Simulation summary

[transition-state theory with Eckart tunneling on ωB97M-V//ωB97X-D3(BJ)] the gas-phase protolysis SiHFI2 + HF → SiF2I2 + H2 (remark: this method missed its lab check on rates): decadic logarithm of the fraction of reactive collisions in the infinite-pressure limit at 100 °C = -22.1, decadic logarithm of the fraction of reactive collisions in the infinite-pressure limit at 200 °C = -18.4, decadic logarithm of the fraction of reactive collisions in the infinite-pressure limit at 300 °C = -15.9, decadic logarithm of the fraction of reactive collisions in the infinite-pressure limit at 400 °C = -14.2